compound, case, method, "local magnetic moment on the Mn atom in charge state -1, within its PAW sphere [μB]", "local magnetic moment on the Mn atom in charge state -2, within its PAW sphere [μB]"
orthorhombic lead zirconate, point defect Mn_Zr, r²SCAN, 3.71, 4.49